First-principles data

With optPBE-vdW, we obtain for TaMo23Ir8 (I-4m2) a density of states within about 0.4 eV of the Fermi level of 1.072 states/eV per atom. Calculations on Lu2Te3 (R-3) with r²SCAN yield a lattice constant a of 7.435 Å and a lattice constant c of 21.26 Å. With PET-MAD-S 1.6+D3(BJ) (machine-learned potential), we obtain for neutral He at an interstitial site in Bi2O3 (Pbcn) (40-atom supercell, Bi-rich conditions) a formation energy of 0.97 eV. With r2SCAN+D3(BJ), we obtain for Sb2AsTe2 (C2/m) a formation energy of -0.05 eV per atom. Calculations on a (001) film of Ce2S3 (roughly 8 angstroms thick) with HSE yield a magnetic moment of 0.40 μB per atom. Calculations on a sheet of LaBrI2 (Cmcm) (number of layers: 1) with rVV10 yield an ionization energy of 6.32 eV. With r²SCAN, we obtain for the (101) surface of Zr4RuRh (P4/mmm) (15.6 Å film) a theoretical band gap of 0.00 eV. With r²SCAN, we obtain for Si on the Sn site in rock-salt SnTe (1 out of 16) (remark: doubtful: the cells may differ in a second way, such as a distortion that only some of them made, so their differences needn't come from the stated change) a lattice constant a of 6.389 Å, a mean distance from the doped site to its 6 nearest neighbours of 3.119 Å and a change in volume per atom of 0.793 %. Calculations on a neutral missing Sb atom (site 2 of 7) in Al6GaSb7 (R3m) (vs. pure elements, 42 atoms/cell) with GGA-PBEsol (remark: doubtful) yield a formation energy of 3.27 eV. Calculations on C on the B site in Co6Ta2B (Fm-3m) (1 out of 4) with r²SCAN yield a substitution energy of 0.73 eV. With HSE, we obtain for the (11-20) surface of CoOsF6 (R-3) (13.0 Å film) an ionization energy of 7.84 eV. With r²SCAN, we obtain for neutral interstitial Zn in AlZnCa6 (C2/m) (vs. pure elements, 32 atoms/cell) a formation energy of 0.09 eV. Calculations on Al4Np (Imma) with GGA-PBEsol (remark: not the ground state) yield a volume of 18.2 Å³ per atom. With r²SCAN, we obtain for Y2Ba2O5 (C2/m) a volume of 17.4 Å³ per atom. Calculations on a CrV3(110) slab (P4/mmm) (8.2 Å thick film) with r²SCAN yield a density of states within about 0.2 eV of the Fermi level of 1.131 states/eV per atom. With HSE, we obtain for ZnCd3S3Te (Cm) a shortest distance between two atoms of 2.395 Å.